Within GGA-PBEsol, Cl grain-boundary diffusion in fcc Ir along the Σ5 (210)[001] symmetric tilt boundary (remark: the same calculation in r2SCAN missed its lab check) is found to have a ΔE_sub of Cl relative to the most stable Cl state there of 0.06 eV, an energy of substitutional Cl paired with an Ir-site vacancy, relative to the lowest-energy Cl state there of 0.00 eV and a Cl interstitial(cy) energy relative to the Cl ground-state configuration there of 0.98 eV. Within HSE06 on r2SCAN geometries, an O atom (bonded to 2 In and 1 Ga; 3.89 Å from the defect) at interstitial H (charge +1; as a hydroxyl; nearest metals Ga at 2.2 Å, In at 2.6 Å, In at 2.6 Å, In at 2.7 Å and In at 2.7 Å) in amorphous oxide of In and Ga in the atomic ratio 3:1 (remark: such values missed their lab check; a learned potential made the glass) is found to have an oxygen-17 quadrupolar coupling C_Q of 4.21 MHz. Within detailed balance with unit sticking on optB88-vdW//rev-vdW-DF2, Rh(acac)3 adsorbed on Al/Rh-terminated RhAl(110) (acac: acetylacetonate) (remark: the same calculation in rev-vdW-DF2 missed its lab check on binding energies) is found to have a log10 k_des(200 °C) in s⁻¹ of 5.3, a log10 k_des(300 °C) in s⁻¹ of 8.3 and a log10 k_des(400 °C) in s⁻¹ of 10.4. A Zr–Hf defect pair (Zr(Al)–Hf(Al)) in AlN (aluminum nitride) (charge 0, spin 1, about Cs symmetry, nucleus: Zr with 5 N at 2.09 to 2.79 Å, part of the defect and with the most spin) was studied in HSE (remark: not checked against measurements; the ground state is unsure), where its ⁹¹Zr quadrupole coupling constant CQ equals -24.5 MHz and its quadrupole asymmetry parameter equals 0.72.